Task: estimate the rev-vdW-DF2 result for MoOCl4 on p(2×2)-O/Ir(111), 0.25 ML O in fcc hollows (coverage 0.98 per nm², intact) (remark: at best metastable, as a reacted form is lower in r2SCAN+rVV10).
Answer: length of the shortest adsorbate-to-surface Mo-O bond 2.05 angstrom

Task: estimate the r²SCAN+rVV10 result for MoF6 adsorbed on amorphous SiO2 with 2.1 OSiMe3 and 2.1 OH per nm² (coverage 0.69 per nm², intact) (remark: distant slab atoms move, so it may depend on the cell's size; one small patch, and a learned potential made the glass; the surface is metastable, as it has a lower form; at best metastable, as a reacted form is lower in r2SCAN+rVV10).
Answer: length of the shortest adsorbate-to-surface Mo-O bond 2.20 angstrom, shortest O-H···F hydrogen bond length, from surface H to acceptor F 1.87 angstrom and largest Mo-F bond length change upon adsorption 0.067 angstrom